First-principles data

According to DD-PBE0 on HSE06 geometries, an oxygen-site vacancy complexed with titanium incorporated on the zirconium sublattice (V_O–Ti_Zr) in monoclinic zirconia (charge +1, spin 1/2, on the O site with 3 Zr at a mean 2.09 Å, about C1 symmetry, nucleus: Zr with 7 O at 2.07 to 2.31 Å, 3.34 Å from the atom with the most spin) (remark: hardly checked against measurements for such a metal; the isotropic part lacks core polarization) has a ⁹¹Zr anisotropic hyperfine coupling constant b (A∥ = a + 2b) of -0.46 MHz.